First-principles data

- diamond cubic silicon, pair made of substitutional S and an interstitial F atom, charge 0, spin 1/2, about Cs symmetry, nucleus: F with 1 Si at 1.62 Å, part of the defect, 3.24 Å from the atom with the most spin: r²SCAN on HSE06 geometries (remark: probably depends on the cell's size; sensitive to the k-mesh; rough, as it's sensitive to the k-mesh; in a test radical the isotropic part was over 25% off the all-electron value) ¹⁹F isotropic hyperfine interaction A_iso 38.3 MHz, ¹⁹F dipolar hyperfine coupling T (A∥ = A_iso + 2T) 2.41 MHz
- hydroxylated (0001) face of La2O3 in the hexagonal phase with an areal density of 10.0 OH per nm², band of the O-H stretch of weakly hydrogen-bonded OH bonded to three La (the higher in wavenumber of 2 such; one mode per cell) at the reacting site before the step O-HfCl3* + H2O → O-HfCl2(OH)* + HCl (earlier: HfCl4 binds at O-H and loses Cl as HCl), 1.2 nm² supercell: GGA-PBEsol (remark: such values missed their lab check in r2SCAN+rVV10; one of several forms of this termination) harmonic frequency 3606 cm-1
- amorphous In-Zn oxide (In:Zn = 1:3), O atom (bonded to 1 In and 3 Zn; 3.09 Å from the defect) at interstitial H (charge +1; as a hydroxyl; nearest metals Zn at 2.4 Å, Zn at 2.4 Å, Zn at 2.6 Å, In at 2.6 Å and In at 2.9 Å): LAK on r²SCAN geometries (remark: such values missed their lab check; a learned potential made the glass; the sign means little, as η is near 1) ¹⁷O C_Q 1.45 MHz
- gas-phase ion-pair formation e⁻ + CrCp(CO)2(NO) → CrCp(CO)2⁺ + NO⁻ + e⁻: PBE0-D3(BJ)//ωB97X-D3(BJ) (remark: not checked against measurements; the double hybrid and the other functionals disagree) reaction threshold energy from thermochemistry at 0 K 8.78 eV
- α-cristobalite SiO2(101) with 4.9 single silanols per nm², band of the antisymmetric Si-O stretch of O bonded to two Si (mixed with the rock of CH3 bonded to N; one mode per cell) at the reacting site after the step O-SiMe3* + SiH(NMe2)3 → O-SiH(NMe2)2* + SiMe3(NMe2) (earlier: SiMe3(NMe2) binds at O-H and loses NMe2 as HNMe2), 1.6 nm² cell: rev-vdW-DF2 (remark: the product may have lower forms) average length of the stretching bonds 1.635 angstrom
- cleavage of the Ge–Ge bond in the Ge cluster model Ge(GeH3)(OH)2-GeH3 by aqueous HF2⁻, microsolvated by 6 extra waters, 1 mol/L etchant, associative route: ωB97M-V/C-PCM//B3LYP-D4 (remark: this method missed its lab check; ωB97M-V's barriers for Ge and SiGe are far above those from measured etch rates) largest free energy barrier at 25 °C measured from the reactants or any preceding minimum 121.1 kJ mol⁻¹, log10(k_Eyring/s⁻¹) per bond at 25 °C with 1 mol/L etchant -8.4
- tungsten carbide (space group P-6m2), Fe diffusion by exchange with a vacancy, substitutional on the C site, paired with a C vacancy, chemical potentials limited by the elemental phases or spontaneous vacancy formation, competing compounds neglected: RPBE on r²SCAN geometries (remark: the same calculation in r2SCAN missed its lab check; an upper bound; a lower path may be missing; diffusion in real samples may be far faster) activation energy of diffusion with equilibrium vacancies, W-rich 3.64 eV, activation energy of diffusion with equilibrium vacancies, C-rich 4.04 eV
- (001)-oriented CuCl2 surface, reaction Cu* + Cl* + NH3(g) → Cu(NH2)* + HCl(g) at a top Cu atom (originally bonded to 4 Cl), surface unit cell of 1.67 nm²: RPBE//r²SCAN+rVV10 (remark: not checked against measurements; a lower magnetic state may exist; its electronic state is in doubt) ligand uptake energy (negative = exothermic) 0.44 eV
- wurtzite Al0.86Sc0.14N(0001) film sandwiched between two Ir(111) electrodes under short-circuit boundary conditions, 8 cation layers, ordered zigzag chains of the minority cation, mismatch taken up by straining the fcc Ir, abrupt interfaces, no domain walls: r²SCAN+rVV10 (remark: this method missed its lab check; includes any change in the interface's bonding) change in the interfacial barrier EC − EF on ferroelectric switching (P away from minus toward the electrode) -0.30 eV, λ_eff -0.010 angstrom
- amorphous indium zinc oxide with an atomic In:Zn ratio of 1:1, O atom (bonded to 4 In; 2.89 Å from the defect) at an O vacancy (charge 0; the missing O was bonded to 4 In; nearest metals In at 1.4 Å, In at 2.0 Å, In at 2.4 Å, In at 2.5 Å and Zn at 3.3 Å): LAK on r²SCAN geometries (remark: such values missed their lab check; a learned potential made the glass) ¹⁷O C_Q 2.74 MHz
- uncoated GaN(10-10) substrate, ordered monolayer of the carboxylic acid C13H23F3O2 (R-COOH → RCOO* + H*, R = 12,12,12-trifluorododecyl, H* on a surface anion): rev-vdW-DF2 (remark: this kind of calculation missed its lab check) coverage Γ of lowest E per molecule (tested at 2.43, 3.04 and 4.06) 3.04 molecules/nm²
- amorphous As2Se3, reaction As-As + HCl → As-Cl + H-As of one molecule with one As-As bond, at one 2.55 Å bond picked for a low transition state, with the attacked As bonded to 2 Se and 1 As, and the leaving As to 1 Se and 2 As at angles of 85° and 101° to the bond: r²SCAN+rVV10 (remark: this method missed its lab check on reaction energies; a learned potential made the glass) change in Gibbs free energy on reaction at 1 bar per gaseous species and 25 °C 0.50 eV, change in Gibbs free energy on reaction at 1 bar per gaseous species and 400 °C 1.04 eV, change in Gibbs free energy on reaction at 1 bar per gaseous species and 900 °C 1.74 eV